Calculated properties

a mean-field microkinetic model on optB88-vdW//rev-vdW-DF2 (worse than guessing on published processes) gives the Ir(Me-amd)(CO)₂/O₃ process for thermal Ir ALD on Ir(111) (doses: 10 Pa for 2 s then 100 Pa for 10 s, with 5 s purges, Me-amd: N,N'-dimethylacetamidinate) (remark: this model missed its lab check; the model has no sink for the precursor's carbon, so any that stays limits growth; saturation is unsure, as dense layers rebuild the surface; no growth of Ir, with solid IrO2 favoured; that may be false, as this functional puts deposition too far uphill) a net growth per cycle of iridium at a deposition temperature of 100 °C of 0.0077 atoms/nm².